Simulation summary

When the band of the rock of CH3 bonded to Si (mixed with the antisymmetric Si-C stretch of CH3 bonded to Si; the 2nd highest in wavenumber of 3 such; 2 modes per cell) at the reacting site after the step SiMe3(NMe2) → SiMe3* + NMe2* on bare α-quartz SiO2(0001) with a siloxane-bridged termination (1.4 nm² per periodic cell) is calculated with DFT-PBEsol (remark: not checked against measurements; the product may have lower forms; rough, from few k-points), the IR intensity per cell summed over both in-plane directions is 68 km/mol.